First-principles data

Crystal, Case, Theory, Remark, Result
the reaction Al(CH3CH(CH2)CH3)2(Cp)* → Al(CH3CH(CH2)CH3)2* + (Cp)* on Al-terminated NiAl(100), -, harmonic transition-state theory on rev-vdW-DF2, "this method missed its lab check on barriers; a bond is so stretched that an adsorbate may be little more than its pieces; an adsorbate's ring lies on the surface, and has nearly left its metal; the barrier may be far too high, as the path may not begin at the reactant's lowest pose; the path may not begin at the reactant's pose", log10 of the forward rate constant in s⁻¹ (200 °C) -0.3; log10 of the forward rate constant in s⁻¹ (300 °C) 2.1; log10 of the forward rate constant in s⁻¹ (400 °C) 3.7
bond scission of adsorbed Al(C2H5)Cl2 that gives AlCl2* and C2H5* on the Al-terminated (10-11) surface of Ni2Al3, -, harmonic transition-state theory on optB88-vdW//rev-vdW-DF2, the same calculation in rev-vdW-DF2 missed its lab check on barriers, "log10 of the forward rate constant in s⁻¹ (200 °C) 3.0; log10 of the forward rate constant in s⁻¹ (300 °C) 4.6; log10 of the forward rate constant in s⁻¹ (400 °C) 5.8; log10 of the backward rate constant in s⁻¹ (300 °C, per site at unit coverages) 6.2; log10 of the reaction probability per collision from the gas (300 °C) 0.0"
the reaction CH3CH2OH* → CH3CHOH* + H* on Rh(111) precovered with 1.9 (Cp) per nm², 1.57 nm² cell, harmonic transition-state theory on rev-vdW-DF2, this method missed its lab check on clean surfaces' barriers, "log10 of the forward rate constant in s⁻¹ (200 °C) 8.0; log10 of the forward rate constant in s⁻¹ (300 °C) 8.9; log10 of the forward rate constant in s⁻¹ (400 °C) 9.5; log10 of the backward rate constant in s⁻¹ (300 °C, per site at unit coverages) 7.3"
reaction Ni(CH3N(CH3)CH2C(CH3)O)* → Ni* + CH3N(CH3)CH2C(CH3)O* on Ni/Si-terminated NiSi(010) (axes b < a < c), -, harmonic transition-state theory on rev-vdW-DF2, "this method missed its lab check on barriers; the barrier may be too low, as DFT didn't follow the whole path", "log10 of the forward rate constant in s⁻¹ (200 °C) 5.7; log10 of the forward rate constant in s⁻¹ (300 °C) 7.0; log10 of the forward rate constant in s⁻¹ (400 °C) 7.8; log10 of the backward rate constant in s⁻¹ (300 °C, per site at unit coverages) 5.3"